DFT results

According to r2SCAN with HSE06 band edges, the Sm_Sr defect in double perovskite Sr₂SmSbO₆ has a number of unpaired electrons outside 4f shells in charge state +1 of 0.00, a number of unpaired electrons outside 4f shells in charge state 0 of 1 and a number of unpaired electrons outside 4f shells in charge state -1 of 0.00.